Compound; Case; Functional; Remark; Result
CHC(C)CHCHC* → CHCCHCHC* + C* on Al-terminated Ni2Al3(10-11); -; optB88-vdW//rev-vdW-DF2; not checked against measurements; ΔE of reaction with adsorbates at infinite separation -0.85 eV
CaF2 (111); ligand transfer F* + HBr → Br* + HF, which hands Br to a top Ca atom (originally bonded to 7 F), surface unit cell of 1.52 nm²; HSE06-D3(BJ)//r2SCAN+rVV10; not checked against measurements; "reaction energy from the separated reactants to the separated products -0.45 eV; reaction energy before product desorption, relative to the separated reactants -0.80 eV; product desorption energy 0.35 eV"